| Crystal | Space group | Case | Functional | Electronic density of states near the Fermi level (within about 0.2 eV) [states/eV per atom] |
|---|---|---|---|---|
| Ti4MoN4 | I4/m | (101) surface, 10.7 Å slab | r2SCAN meta-GGA | 0.526 |